DFT results

formula & case & functional & remark & core-level Hf 4f7/2 binding energy (from the vacuum level of the adsorbate-free surface, calibrated to one measured line) [eV] \\
\hline
clean ($\bar{1}$11)-oriented monoclinic HfO$_{2}$ surface & surface Hf atom (bonded to 6 O and H, and to C of the adsorbate; 0.8 Å below the adsorbate-free surface's top heavy atom) beside intact adsorbed GaEt3, adsorbate coverage of 0.76 per nm² & r2SCAN ΔSCF on r2SCAN+rVV10 geometries & its lab check passed, but had no case like this; its calibration, in a metal, may not carry over; less sure for a transition metal in a compound & 21.62 \\